| Compound | Symmetry | Case | Theory | Result |
|---|---|---|---|---|
| layered LiCoO2 | #166 | (0001) biaxial strain, ε = +3% | r2SCAN meta-GGA | lowest optical phonon at the zone centre (negative if imaginary) 219.6 cm⁻¹; mean electronic relative permittivity 6.301; long-wavelength refractive index (mean over directions) 2.510 |
| Hg2Zn2Se2TeS | P3m1 | - | DFT (PBEsol) | lowest optical phonon at the zone centre (negative if imaginary) 19.54 cm⁻¹ |
| YBiO4 | I41/amd | - | MACE-MPA-0 (machine-learned potential) | lowest optical phonon at the zone centre (negative if imaginary) 11.23 cm⁻¹ |
| orthorhombic ZrTaSiGe | #25 | - | PET-OMAD-S (machine-learned potential) | lowest optical phonon at the zone centre (negative if imaginary) 54.01 cm⁻¹ |
| trigonal Al5GaP6 | #157 | - | r2SCAN+D3(BJ)-ATM | lowest optical phonon at the zone centre (negative if imaginary) 102.7 cm⁻¹ |
| trigonal InGa4AlP6 | #156 | - | PET-MAD-S 1.6 (machine-learned potential) | lowest optical phonon at the zone centre (negative if imaginary) 42.90 cm⁻¹ |
| monoclinic GaBSb2 | #12 | - | DFT (PBE) | lowest optical phonon at the zone centre (negative if imaginary) 58.62 cm⁻¹ |
| Ga2AlAsSb2 | Imm2 | - | PET-MAD-S 1.6 (machine-learned potential) | lowest optical phonon at the zone centre (negative if imaginary) 61.11 cm⁻¹ |
| trigonal BeZnS2 | #156 | - | DFT (PBE) | lowest optical phonon at the zone centre (negative if imaginary) 110.3 cm⁻¹; mean electronic relative permittivity 5.537 |
| trigonal PdTe2 | #164 | external pressure of 2 GPa | r2SCAN meta-GGA | lowest optical phonon at the zone centre (negative if imaginary) 73.00 cm⁻¹ |
| trigonal CoAl2 | #164 | external pressure of 4 GPa | MACE-MPA-0 (machine-learned potential) | lowest optical phonon at the zone centre (negative if imaginary) 172.3 cm⁻¹ |
| SiO2 | P6222 | - | PET-OMat-S (machine-learned potential) | lowest optical phonon at the zone centre (negative if imaginary) 13.39 cm⁻¹ |
| orthorhombic Al2NP | #31 | - | PET-OMat-S (machine-learned potential) | lowest optical phonon at the zone centre (negative if imaginary) 101.0 cm⁻¹ |
| GaAlAs2 | Pmc21 | - | DFT-LDA | lowest optical phonon at the zone centre (negative if imaginary) 55.40 cm⁻¹ |
| hexagonal NaAuTe | #194 | uniaxially strained by +0.5% along [0001] | MACE-MPA-0 (machine-learned potential) | lowest optical phonon at the zone centre (negative if imaginary) 13.85 cm⁻¹ |
| antifluorite Li2Se | - | - | r2SCAN meta-GGA | lowest optical phonon at the zone centre (negative if imaginary) 280.4 cm⁻¹ |
| tetragonal Ca6PSbCl6 | #123 | - | DFT (PBE) | lowest optical phonon at the zone centre (negative if imaginary) 54.65 cm⁻¹; mean electronic relative permittivity 4.464; long-wavelength refractive index (mean over directions) 2.113 |
| Cd2ZnS2Se | P3m1 | +3.6% uniaxial strain along [11-20], other dimensions held | DFT (PBE) | lowest optical phonon at the zone centre (negative if imaginary) 39.09 cm⁻¹ |
| tetragonal ThRh2Si2 | #139 | (100) biaxial strain, ε = +2.4% | DFT (PBEsol) | lowest optical phonon at the zone centre (negative if imaginary) 110.2 cm⁻¹ |
| cubic ordered Zr0.75Hf0.25 | #221 | - | DFT (PBE) | lowest optical phonon at the zone centre (negative if imaginary) 98.56 cm⁻¹ |
| trigonal S | #154 | (0001) biaxial strain, ε = -0.75% | r2SCAN+D3(BJ) | lowest optical phonon at the zone centre (negative if imaginary) 21.85 cm⁻¹ |
| zinc-blende BP | F-43m | +3% biaxial strain in the (001) plane, other dimensions held | DFT (PBEsol) | lowest optical phonon at the zone centre (negative if imaginary) 760.6 cm⁻¹ |
| rhombohedral AlBN2 | #160 | (0001) biaxial strain, ε = +1% | DFT (PBE) | lowest optical phonon at the zone centre (negative if imaginary) 303.8 cm⁻¹ |
| rutile-type ZrO2 | P42/mnm | +2.4% biaxial strain in the (001) plane | rigid-ion Morse (force field) | lowest optical phonon at the zone centre (negative if imaginary) 180.1 cm⁻¹ |